Compound; Case; Method; Shortest bond from adsorbate C to surface In [Å]; Largest change in d(C–O) from the free to the adsorbed molecule [Å]
CO/InAs(110), clean surface; molecular adsorption, coverage 0.64 nm⁻²; r2SCAN+rVV10; 2.59; -0.003